First-principles data

Crystal & Symmetry & Method & net spin moment [μ_B/atom] \\
\hline
AuCu$_{3}$O$_{2}$ & No. 214 & r²SCAN+U & 0.00 \\